crystal	space group	case	theory	remark	intrinsic resistivity at 300 K [μΩ cm]	observed
Sr2ZnGe3	Cm	-	GGA-PBEsol	doubtful	109.5	-
hexagonal tantalum zirconium nitride TaZrN2	P-62m	fixed TaNbN2 cell	GGA-PBEsol	-	16.9	-
orthorhombic intermetallic RuCoAl2	Cmmm	-	GGA-PBEsol	-	8.8	-
BaAlAu2Zn	I-4m2	-	r²SCAN	-	33.6	-
trigonal vanadium tantalum niobium carbide VTa3Nb2C3	P3m1	-	r²SCAN	-	24.4	-
triclinic intermetallic MgAl5	P1	-	GGA-PBEsol	-	4.9	-
tetragonal intermetallic Y2PtNi	P4/mmm	-	GGA-PBEsol	-	11.4	-
trigonal hafnium vanadium niobium nitride Hf2VNbN4	P3m1	-	GGA-PBEsol	-	57.1	-
tetragonal nickel indium tin antimonide Ni2In2SnSb	P-4m2	fixed Au2In2SnSb cell	r²SCAN	-	55.8	-
monoclinic tantalum vanadium carbide TaVC	Cm	-	GGA-PBEsol	-	38.3	-
hexagonal Ti4C2GeSn	P-6m2	-	GGA-PBEsol	-	18.4	-
titanium nitride TiN	-	-	GGA-PBEsol	-	14.1	resistivity = 21.7 μΩ cm (face-centred cubic)
hexagonal Be	P63/mmc	-	GGA-PBEsol	-	3.6	resistivity = 4 μΩ cm (α hcp, 293 K)
tetragonal intermetallic HfTaAg	P4/nmm	-	GGA-PBEsol	-	25.2	-
orthorhombic intermetallic WMo2	Cmme	fixed NbMo2 cell	r²SCAN	-	7.2	-
YNi2GeP	I4mm	on the lattice of YRu2GeP	r²SCAN	-	23.4	-